First-principles data

Formula  Symmetry  Method  Electron density-of-states effective mass [m0]  Conduction-band effective DOS at 300 K [per cm³]  ΔE to next CB [eV]  Hole effective mass m$_{p}$* [m0]  m$_{dh}$* [m0]  N$_{V}$ (300 K) [per cm³]
CaB4Se7  Pmn21  r2SCAN  1.6  4.9e+19  0.10  1.5  3.1  1.4e+20